Computed values

- Eu4O4SeS (space group C2/m): DFT-PBEsol total magnetic moment per atom 2.40 μB/atom
- TiWN2 (space group P-6m2): vdW-DF3-opt1 D(E) averaged from about 0.2 eV below to about 0.2 eV above E_F 0.434 states/eV per atom, ⟨v_F⟩ 5.344 10⁵ m/s